Calculated properties

In5Cl3I2 (space group C2/m), (010) surface, 9.5 Å film; PBEsol; ionisation energy: 4.9 eV
tetragonal Rb3AuI2 (space group I4/mmm); PET-MAD-S 1.6+D3(BJ) (machine-learned potential); Voigt–Reuss–Hill shear modulus: 5.89 GPa; polycrystalline Young's modulus (Hill): 15.03 GPa; stiffness matrix element C11: 19.47 GPa; stiffness matrix element C12: 13.13 GPa; stiffness matrix element C13: 1.01 GPa; stiffness matrix element C33: 31.30 GPa